Computed values

[r2SCAN] luzonite Ga3AlAs4 (P-43m), Ru on Al's site, an ordered alloy: closest ruthenium–arsenic distance, charge state +1 = 2.38 Å, off-center displacement of Ru (charge state +1) = 0.01 Å, closest ruthenium–arsenic distance, charge state 0 = 2.39 Å, off-center displacement of Ru (charge state 0) = 0.11 Å, closest ruthenium–arsenic distance, charge state -2 = 2.41 Å, off-center displacement of Ru (charge state -2) = 0.01 Å